PBE0-D3(BJ) run on gas-phase reaction In(SiH3)3 → In(SiH3)2 + SiH3 finished: d(In-Si) to the leaving ligand in the reactant = 2.586 Å, total Wiberg-Mayer bond order to the leaving ligand = 0.95, relaxed force constant of the cleaved bond, before cleavage = 114 N/m, Bader charge of the leaving ligand in the reactant = -0.15 e, unrelaxed electronic dissociation energy = 257 kJ mol⁻¹